With DFT (r2SCAN), we obtain for a neutral Cl-on-S antisite in Mn2SCl2 (C2/m) (30-atom cell) a calculated largest energy gap near the Fermi level of 2.362 eV and a calculated E_gap (HOMO-LUMO) of 0.000 eV. Calculations on neutral antisite tellurium on the selenium sublattice in Ca4Te3Se (Pm-3m) (32-atom cell) with evGW@r2SCAN yield a calculated largest energy gap near the Fermi level of 3.146 eV and a calculated E_gap (HOMO-LUMO) of 3.146 eV. With DFT (r2SCAN), we obtain for tin incorporated on the bismuth sublattice in Mg2ScBiO6 (R3) (1 in 4) a calculated largest energy gap near the Fermi level of 2.505 eV and a calculated E_gap (HOMO-LUMO) of 0.000 eV. Calculations on KCrS2O8 (P-3) with GW (G0W0 from r2SCAN) yield a calculated largest energy gap near the Fermi level of 5.881 eV and a calculated E_gap (HOMO-LUMO) of 5.881 eV.